{"formula": "SrInNiO4", "sg": "Pnma", "xc": "PBE+U", "formation energy [eV atom⁻¹]": -1.81}
{"formula": "YNiC2", "sg": "Amm2", "case": "on the lattice of LaNiC2", "xc": "PBEsol", "density of states N(E) averaged over approximately EF ± 0.2 eV [states/eV per atom]": 0.328, "mean Fermi speed [10⁵ m/s]": 3.755, "direction-averaged ωp [eV]": 3.176, "directionally averaged resistivity–mean free path product [10⁻¹⁶ Ω m²]": 19.92}
{"formula": "orthorhombic Ti4Si3Ge", "sg": "Cmmm", "xc": "PBEsol", "volume [A^3/atom]": 14.6}
{"formula": "monoclinic TlCoAsO4", "sg": "C2/c", "xc": "PBE+U", "magnetization M [μ_B/atom]": 0.00}